First-principles data

A missing As atom adjacent to a C substitutional on As in ZB gallium arsenide (charge +1, spin 1/2, about Cs symmetry) was studied in r²SCAN on HSE06 geometries (remark: this charge is never the stable one), where its combined contribution of all arsenic atoms to the net spin magnetisation equals 0.24 electrons, its combined contribution of all carbon atoms to the net spin magnetisation equals 0.00 electrons and its combined contribution of all gallium atoms to the net spin magnetisation equals 0.76 electrons.